First-principles data

PBEsol ΔSCF on r2SCAN+rVV10 geometries predicts that a Zn atom (in HOZn; bonded to O, and to 2 O of the surface) of the adsorbed product of the step O-ZnEt* + OH → O-Zn(OH)* + Et (earlier: ZnEt2 binds at O-H and loses Et as C2H6) on hydroxylated (0001) slab of wurtzite ZnO (bridging OH: 5.6 nm⁻²) (at a coverage of 0.92/nm²) (remark: its lab check passed, but had no case like this; the slab has an unscreened polarization field; the slab's own field lowers the top's lines by roughly 0.2 eV against the substrate's; the product may have lower forms) has a ΔEB(Zn 2p3/2) relative to the substrate line of 0.85 eV.